compound	space group	system	method	result
Y4Ni3RuGa	Cm	-	MACE-MPA-0 (machine-learned potential)	shear modulus (Hill average) 30.62 GPa; Young's modulus (Hill average) 81.84 GPa; highest zone-centre vibration of the computed cell 212.9 cm⁻¹; energy of mixing from Y4Ni4Ga and Y4Ru4Ga in the C2/m structure -17.14 meV/atom; Poisson's ratio (Hill average) 0.336; longitudinal speed of sound in a polycrystal 4.380 km/s
tetragonal triuranium silicide	-	(101) slab, film thickness 7.3 Å	PBEsol+SOC	density of states within about 0.2 eV of the Fermi level 3.040 states/eV per atom
ordered Hf0.75Ti0.25P	P3m1	(11-20) slab, film thickness 9.0 Å	DFT (r2SCAN)	density of states within about 0.2 eV of the Fermi level 0.498 states/eV per atom
ZrIrSn	P-62c	In substituting for Sn, 1 in 12	DFT (r2SCAN)	substitution energy 0.3 eV